Calculations on an O atom (in a molecule with no bond to the surface; bonded to H and C; accepting an H bond from O, donating an H bond to O) of intact adsorbed EtOH on amorphous SiO2 surface with OH at an areal density of 4.1 nm⁻² (surface concentration Γ = 0.69 nm⁻²) with HSE06 ΔSCF on r²SCAN+rVV10 geometries (remark: its lab check passed, but had no case like this; one small patch, and a learned potential made the glass; the surface is metastable, as it has a lower form) yield a core-level O 1s binding energy (from the vacuum level of the adsorbate-free surface, calibrated to one measured line) of 538.55 eV and a core-level O 1s binding-energy shift (relative to the substrate's own line) of 0.38 eV.